| Formula | Symmetry | Case | Functional | Remark | Result | experimental value |
|---|---|---|---|---|---|---|
| Ag₂MgGeTe₄ | I-42m | - | GGA-PBEsol | without LO-TO splitting | maximum zone-center phonon frequency (no LO-TO splitting) 243 cm^-1 | - |
| Cs₄H₄TeSSe₂ | Cm | - | r²SCAN | - | cell parameter a 9.857 Å; cell parameter along the b axis 11.59 Å; c 8.126 Å; ρ_calc 3.356 g/cm3; average nearest-neighbour interatomic distance 2.113 Å; angle β between the conventional lattice vectors a and c 114.5 deg | - |
| Cd₃Mg₂Te₅ | R-3m | - | r²SCAN | - | V/N 27.5 Å^3/atom | - |
| MgIn₂Se₄ (magnesium indium selenide) | I-42m | - | GGA-PBEsol | - | V/N 27.7 Å^3/atom | - |
| Cu2ZnBr4 | P-42m | at 3 GPa | HSE | - | lowest ω_opt(Γ) (< 0 if imaginary) 44.79 cm^-1 | - |
| AgCrHf | P4/nmm | - | mBEEF | - | ΔHf 0.08 eV atom⁻¹ | - |
| ZnSrSb | P6₃/mmc | - | GGA-PBEsol | - | ΔHf -0.58 eV atom⁻¹ | - |
| In₃Ni₃Rh₃ScY₂ | Imm2 | (010) biaxial strain, ε = -0.5% | rev-vdW-DF2 | - | density of electronic states g(E) within roughly 0.4 eV on either side of the Fermi level 0.656 states/eV per atom | - |
| Rb2NbSeCl5 | I4mm | at 2 GPa | GGA-PBEsol | - | lowest ω_opt(Γ) (< 0 if imaginary) 34.82 cm^-1 | - |
| AlInN₂ | P3m1 | +1.5% strain applied along the [0001] axis | r²SCAN | - | theoretical Eg 0.91 eV | Al0.5In0.5N (alloy, wurtzite, P63mc): optical gap = 2.56 eV (film, sputtered on sapphire, degenerate n-type 10^20-10^21 cm-3, Burstein-Moss shifted) |
| Sr2CaAl | P4mm | - | r2SCAN-L | doubtful | mean Fermi velocity ⟨vF⟩ 3.402 10⁵ m/s | - |
| YLaMg | Cmcm | - | GGA-PBEsol | - | V/N 29.7 Å^3/atom | - |
| ScYAs₂O₈ | I-4m2 | - | DFT-LDA | - | direction-averaged hole mass mh (harmonic mean) 2.448 m0 | - |
| Mo₃TaW₂ | Cmm2 | in the unit cell of Ti₂TaMo₃ | r²SCAN | - | density of electronic states g(E) within roughly 0.2 eV on either side of the Fermi level 0.454 states/eV per atom; directionally averaged bare plasma frequency 6.818 eV; bulk resistivity × MFP, directional mean 8.924 10⁻¹⁶ Ω m² | - |
| CaSrO₂ | P4/mmm | in the unit cell of CaCdO₂ | vdW-DF-cx | - | lowest ω_opt(Γ) (< 0 if imaginary) 133.5 cm^-1 | - |
| Al₄Te₄BrClI₂ | P1 | - | PET-MAD-S 1.6+D3(BJ) (machine-learned potential) | - | V/N 34.9 Å^3/atom | - |
| Zn₂SnCd₂Te₅ | Imm2 | - | r²SCAN | - | V/N 34.3 Å^3/atom | - |
| In₂AlCo₃Ir₃Sc₃ | Imm2 | - | r²SCAN | - | density of electronic states g(E) within roughly 0.4 eV on either side of the Fermi level 0.372 states/eV per atom; maximum zone-centre phonon frequency ω_max of the modelled cell 323.0 cm^-1; ΔH_mix relative to ScIrCoAl (F-43m) and ScIrCoIn (F-43m) 0.863 meV/atom | - |
| CaMgPH | R-3m | -1% biaxial strain in the (11-20) plane | GGA-PBEsol | - | theoretical Eg (direct) 2.172 eV | - |
| Ag₃Pt | Pm-3m | at a pressure of 8 GPa | DFT-LDA | - | lowest ω_opt(Γ) (< 0 if imaginary) 133.2 cm^-1 | - |
| Pb₂MgS₂Se | I4/mmm | at a pressure of 4 GPa | GGA-PBEsol | - | cell parameter a 4.012 Å; c 16.90 Å; ρ_calc 7.105 g/cm3; average nearest-neighbour interatomic distance 2.685 Å; d_min(Mg–first shell) 2.528 Å; maximum distance from Mg to its first-shell neighbors 2.837 Å | - |
| YPt5Te | P4/mmm | - | GGA-PBEsol | - | V/N 18.0 Å^3/atom | - |
| AlPtY₂ | Amm2 | - | GGA-PBEsol | - | VRH Poisson's ratio 0.376; polycrystalline longitudinal sound velocity 3.966 km s⁻¹; transverse sound velocity vt of the polycrystalline aggregate 1.770 km s⁻¹; θD from the mean sound velocity 209.3 K | - |
| MgKSb | P6₃/mmc | - | HSE | - | ΔHf -0.56 eV atom⁻¹ | - |